Calculated properties

r²SCAN+rVV10 predicts that monoclinic Ge$_{4}$SeTe$_{3}$ [Pm, no. 6] (+0.8% uniaxial strain along [100]) has a longest distance from Te to its first shell of neighbours of 3.356 Å and a mean transverse strain of 0.326 %. DFT (LDA) predicts that trigonal Ag$_{2}$Si$_{3}$ [P$\bar{3}$m1, no. 164] has a density of states within about 0.2 eV of the Fermi level of 0.282 states/eV per atom. DFT-PBEsol gives hexagonal CoFe$_{3}$Nb$_{2}$ [P6$_{3}$/mmc, no. 194] a density of states within about 0.4 eV of the Fermi level of 1.305 states/eV per atom, a spin polarisation near the Fermi level of 7.40 %, a largest spin moment on one atom of 0.959 μB, a magnetocrystalline anisotropy (positive for an easy axis) of 0.012 meV/atom, a magnetocrystalline anisotropy per volume (positive for an easy axis) of 0.152 MJ/m³ and an orbital moment of the most magnetic element of 0.026 μB. r²SCAN+D3(BJ) predicts that AgS2TaO7 [Cmcm] has a hole mass (harmonic mean over directions) of 3.731 m_e.